DFT results

LDA gives the (010) facet of orthorhombic Ga₃PAs₂ in Imm2 (film thickness 12.0 Å) an electron affinity (EA) of 4.3 eV.

PET-OMat-S (machine-learned potential) predicts that a neutral Rh-on-Pt antisite in RhPt in R-3m (32-atom cell, Rh-rich) has a formation enthalpy of -0.1 eV.

LDA gives Sb substituting for Se (site 1 of 4) in Mo4Se4TeS3 in Cm (1 in 8) (remark: doubtful) a total spin moment per cell of 0.049 μ_B and a maximum spin magnetic moment on a single atom of 0.008 μ_B.

LDA predicts that the (100) surface of NaMnSb in P4/nmm (10.8 Å film) (remark: not the ground state; doubtful: it includes the strain energy of another functional's geometry) has a surface formation energy of 0.8 J/m^2.

r2SCAN predicts that hexagonal Ti in P6/mmm has a theoretical energy band gap of 0.0 eV. In experiments on Ti (P63/mmc), the band gap is 0 eV (a metal, no gap).

r2SCAN gives the (010) facet of orthorhombic InSc₂N₃ in Immm (film thickness 9.2 Å) an ionisation energy of 4.2 eV.

SevenNet-0 (machine-learned potential) predicts that Mg6ZnCd3O10 in Pm has an E_f of -2.0 eV atom⁻¹.

PBE+D3(BJ) predicts that CdGeI4 in Pm has an average spacing between adjacent layers of 6.862 Å.

r2SCAN predicts that the (010) surface of BeZn2S2Se in Imm2 (5.6 Å film) has a surface formation energy of 0.6 J/m^2.

PBE+D3(BJ) predicts that a sheet of NbWSe4 in Cm (2 layers) has a DOS near E_F (about ±0.2 eV) of 0.539 states/eV per atom.

PBE predicts that silicon-site cobalt (site 6 of 9) in monoclinic SnGeCSi₉ in Cm (doped with 5.56% cobalt) has a DOS near E_F (about ±0.4 eV) of 0.226 states/eV per atom.

PET-MAD-S 1.6 (machine-learned potential) gives HfTiS4 in Pc an incompressibility of 101 GPa.

PBE+D3(BJ) predicts that a sheet of rhombohedral BiSbSeTe₂ in R3m (2L) has a theoretical smallest direct gap of 0.506 eV.

PBE gives rhombohedral ordered ZnSe₀.₄Te₀.₆ in R3m an E_f of -0.5 eV atom⁻¹.

SevenNet-l3i5 (machine-learned potential) predicts that Br substituting for Se in TiSSe in P-6m2 (1 in 8) (remark: doubtful: it includes the strain energy of another functional's geometry) has a substitution energy of -0.4 eV.

PBEsol gives the (100) surface of ThSbTe in P4/nmm (6.6 Å film) a DOS near E_F (about ±0.2 eV) of 0.486 states/eV per atom.